Simulation summary

amorphous InGaZnO4 of low density (5.24 g/cm³), Zn atom (bonded to 4 O; 2.45 Å from the defect) at an O vacancy holding two H (charge +2; as one H on metal and a hydroxyl; the missing O was bonded to 2 Ga and 1 Zn; nearest metals Ga at 1.8 Å, Zn at 2.0 Å, Ga at 2.7 Å, Zn at 3.1 Å and Zn at 3.6 Å) | DFT (r2SCAN) (remark: such values missed their lab check; a learned potential made the glass) | ⁶⁷Zn C_Q: -31.6 MHz | EFG asymmetry parameter η: 0.25